Crystal, Symmetry, Method, Volume [Å³ per atom]
Ir4P3N5, #1, SevenNet-l3i5 (machine-learned potential), 12
Pt2Co, #141, MEAM (force field), 14
Sc8AsP5S2, #71, PET-OMAD-S (machine-learned potential), 18
La6BiSbO6, Cm, MACE-MPA-0+D3(BJ) (machine-learned potential), 22